Computed values

When ordered Mg0.5Hg0.5O (space group R-3m, rhombohedral) (at a pressure of 16 GPa) is calculated with LAK, the mean atomic volume is 12 Å³ per atom.
When Pb2Sn2HgS5 (space group Cm, monoclinic) is calculated with HSE, the mean atomic volume is 26 Å³ per atom.
We ran GGA-PBEsol on CsBa2O6At (space group R-3, rhombohedral) and found that its mean atomic volume is 19 Å³ per atom.
We ran SevenNet-l3i5 (machine-learned potential) on Na2YBiO4 (space group P2/m, monoclinic) and found that its mean atomic volume is 15 Å³ per atom.